Simulation summary

single Cd adatom on a free-standing h-BN monolayer containing a single B vacancy by HSE06+rVV10 on r2SCAN+rVV10 geometries (remark: not checked against measurements; leaving the opening costs more) -> ΔE‡ for passage through the sheet, relative to the landing site 1.65 eV
gaseous TaO2⁻, singlet, anion of: tantalum dioxide by ωB97X-D3(BJ) -> ω_1 (harmonic, 3 modes in ascending order) 301 cm^-1, ω_2 (harmonic, 3 modes in ascending order) 909 cm^-1, ω_3 (harmonic, 3 modes in ascending order) 985 cm^-1
single Ni-for-Co substitution 1.9 Å under the mixed Co–Si termination of CoSi₂(110) by r2SCAN+rVV10 on rescaled rev-vdW-DF2 geometries (remark: the same calculation in rev-vdW-DF2 missed its lab check on pure metals) -> substitution energy (Ni taken from ferromagnetic solid Ni, Co returned to ferromagnetic solid Co) -0.21 eV, E_seg (vs. equivalent site 3.8 Å deep, negative when this site is preferred) -0.05 eV
L10 PtHg, cell and coordinates from the r²SCAN meta-GGA by DFT-HSE06 -> areal ballistic conductance for transport normal to the (001) plane 0.808 ×10¹⁵ S/m², areal ballistic conductance for transport normal to the (100) plane 0.587 ×10¹⁵ S/m², areal ballistic conductance for transport normal to the (110) plane 0.501 ×10¹⁵ S/m², areal ballistic conductance for transport normal to the (101) plane 0.600 ×10¹⁵ S/m², areal ballistic conductance for transport normal to the (111) plane 0.577 ×10¹⁵ S/m²
rutile TiO2 with 1 Hf for Ti in 8 formula units, (110) film clamped to the lattice of RuO2, space group Cm by r2SCAN+rVV10 (remark: not checked against measurements; for one orientation of the dopants; its symmetry isn't settled) -> effective number of nearest neighbors around Hf 5.9, largest deviation of Hf from its ideal lattice site 0.02 Å, largest deviation of O from its ideal lattice site 0.11 Å
elementary step C₂H₅* → C₂H₄* + H* on the Si-terminated (011) surface of IrSi (axes b < a < c) by r2SCAN+rVV10//rev-vdW-DF2 (remark: not checked against measurements) -> energy change of the surface reaction, each species adsorbed on its own 0.32 eV
β-silicon nitride (P6₃/m), B–H complex (B_{Si}–Hᵢ), spin magnetic moments of 1 and 0 μB in charge states -1 and -2, respectively, metastable in charge state -1 by HISS (remark: it has rearranged away from the named sites; one charge is never the lowest (negative U); the pair isn't bound at some charges; such values missed their lab check) -> vertical PL energy, conduction band electron captured by the defect at q = -1 2.88 eV, vertical absorption energy for exciting an electron from the defect at charge -2 to the conduction band 4.90 eV, vertical emission energy for recombination of a valence band hole with the defect in charge state -2 1.73 eV, vertical optical ionization energy, hole to the valence band, initial charge state -1 3.74 eV
IGZO (P2/m), vacancy–H complex (V_{Zn}–Hᵢ), cation-ordered cell, M = 1 μB at charge 0, M = 0 μB at charge -1 by DD-r2SCAN + one-dimensional multiphonon theory with HSE06 coupling (remark: one charge is never the lowest (negative U); such values missed their lab check badly, and real capture can be far faster) -> electron capture cross section by direct multiphonon emission at 300 K for the defect in charge state 0 2.2e-19 cm²